| crystal | symmetry | case | method | remark | result |
|---|---|---|---|---|---|
| Cl⁻ + SnF2⁺ ion-pair channel of gas-phase SnF2Cl under electron impact | - | - | ωB97M-V//ωB97X-D3(BJ) | not checked against measurements | minimum energy thermochemically required for the reaction at 0 K 9.03 eV |
| In0.5Ga0.5As(110)–Al2O3 interface structure | - | In atom (bonded to 4 As at 2.65 to 2.68 Å; 2.6 Å into the In0.5Ga0.5As from the interface) in a stack | HSE06 ΔSCF | atoms' shifts narrowly missed their lab check; one small model of the interface; the alloy is an ordered stand-in | In 3d binding energy shift relative to the average inside the In0.5Ga0.5As layer 0.03 eV |
| reaction AlH2(N(CH3)3)* → AlH(N(CH3)3)* + H* on Al-terminated θ-CuAl2(001) | - | - | RPBE//rev-vdW-DF2 | this method puts whole depositions too far uphill | ΔE of reaction with adsorbates at infinite separation 0.19 eV |
| α-PbO2-type TiO2 with 3 Ga for Ti and 3 Ta for Ti in 8 formula units | - | one quasi-random cell, stress-free, space group P1 | r²SCAN+rVV10 | not checked against measurements; the α-PbO2-type cell's phonons weren't tested | shortest lattice parameter 4.616 Å; intermediate lattice parameter 4.937 Å; longest cell parameter 5.550 Å; formula unit volume Vfu 31.62 Å^3; maximum atomic offset with respect to the ideal structure 0.23 Å |
| elementary step SiH4(ads) + I(ads) → SiH3(ads) + HI(ads) on the Si-terminated (110) surface of Mo3Si | - | - | r²SCAN+rVV10//rev-vdW-DF2 | not checked against measurements | ΔE of reaction with adsorbates at infinite separation 1.11 eV |
| monoclinic hafnium oxide | P2_1/c | interstitial N, -1 charge state, on the oxygen site with 3 hafnium neighbors between 2.04 and 2.14 Å | r2SCAN | - | net Bader charge of one oxygen atom located 4.3 Å from the centre of the defect -1.36 e |
| In2O3 (amorphous) | - | O atom (bonded to 4 In; 3.12 Å from the defect) at an O vacancy (charge 0; the missing O was bonded to 4 In; nearest metals In at 2.0 Å, In at 2.0 Å, In at 2.4 Å, In at 2.7 Å and In at 4.0 Å) | r2SCAN | such values missed their lab check; a learned potential made the glass; it may ionize in a larger cell | oxygen-17 quadrupolar coupling C_Q -1.49 MHz; asymmetry parameter η of the electric field gradient tensor 0.23 |
| clean W(110) | - | C atom (in C3H9Si; bonded to 3 H and Si, and to W of the surface; one of 2 alike) of reacted SiHMe3 (split into C3H9Si (on W) and H (on W)), coverage = 0.88/nm2 | r²SCAN+rVV10 | other products may be lower | d_min(C–H) 1.09 Å; d_max(C–H) 1.13 Å; d(C–Si) 1.92 Å; length of the C-W bond to the substrate 2.61 Å; perpendicular height above the outermost heavy atom of the adsorbate-free substrate 2.7 Å |
| monoclinic gallium oxide | - | As incorporated on the O sublattice, 4-fold Ga-coordinated O site, mean distance 2.01 Å, total magnetic moment 0 μB for q = +3 and 1 μB for q = +2, metastable configuration for q = +2 | DD-r²SCAN | it has rearranged away from the named sites; one charge is never the lowest (negative U); such values missed their lab check | vertical photoionization energy for electron emission from charge state +2 3.43 eV |
| Ru(0001) with one hcp-bound O atom per four top-layer Ru atoms (2×2 periodicity) | - | C atom (in C6H18HfN3; bonded to 3 H and N; one of 6 alike) of the adsorbed product of the step Hf(NMe2)4 → Hf(NMe2)3* + NMe2*, coverage = 0.99/nm2 | PBEsol ΔSCF on r²SCAN+rVV10 geometries | its lab check passed, but had no case like this; the product may have lower forms | C 1s BE (vs. EF, one-point calibration to experiment) 285.14 eV |
| pristine RuAl(110) | - | C atom (in C2H6Si; bonded to 3 H and Si; one of 2 alike) of reacted SiMe2Cl2 (split into C2H6Si (on Ru) and 2 × Cl (on Al and Ru)), coverage = 1.00/nm2 | PBEsol ΔSCF on r²SCAN+rVV10 geometries | not checked against measurements; other products may be lower | core-level C 1s binding-energy shift (relative to C bonded to 3 H and Si in gaseous SiMe2Cl2, after adding the adsorbate-free surface's work function) -2.26 eV |
| phosphorus on Ru sites in the RuAl(110) / Ti-terminated TiN(111) coincidence interface | - | A = 1.64 nm² per solute, coincidence lattice of 13:21 surface meshes, azimuthal rotation 11.3°, TiN strained by 1.7% and -1.2% | r2SCAN | not checked against measurements; an idealized interface, with no sites tried inside the TiN; a lower, rearranged form isn't counted; the conductor would break within itself first | energy change on moving a substitutional solute atom from bulk RuAl to the TiN fracture surface -2.68 eV |